DFT results

La4TcCl5 [C2/m, no. 12]; r2SCAN+rVV10; magnetization M: 0.0 μB per atom
Y14ScMg [Amm2]; r²SCAN; magnetization M: 0.0 μB per atom
K2SbF6 [P42/mnm, no. 136]; r²SCAN; magnetization M: 0.0 μB per atom
Y2UPuP4 [P2/m]; r²SCAN; magnetization M: 0.0 μB per atom
NaLa2PtO6 [P21/c, no. 14]; r²SCAN; magnetization M: 0.1 μB per atom
BaPuPt2As2 [P-3m1, no. 164]; r²SCAN; magnetization M: 0.0 μB per atom
SrY3Co [Pm-3m, no. 221]; r²SCAN; magnetization M: 0.0 μB per atom
CrNb3(PO4)6 [R3, no. 146]; r2SCAN+U; magnetization M: 0.1 μB per atom